amorphous In-Zn mixed oxide with a molar In-to-Zn ratio of 2:1, Zn atom (bonded to 4 O; 2.37 Å from the defect) at interstitial H (charge -1; as a hydroxyl; nearest metals Zn at 2.4 Å, In at 2.6 Å, In at 2.7 Å, Zn at 2.8 Å and In at 2.9 Å) by r²SCAN (remark: not checked against measurements; a learned potential made the glass; it may ionize in a larger cell; metals trap two of the electrons, and in HSE06 such forms are almost never as stable as charge +1; includes a lasting rearrangement of the glass; without the cell's charged background, about 0.2 eV higher per unit of positive charge; with the core hole its sign may differ) → initial-state Zn 1s binding-energy shift (relative to its element's mean in the defect-free film) -0.17 eV, initial-state Zn 1s binding-energy shift (relative to the same atom without the defect) 0.29 eV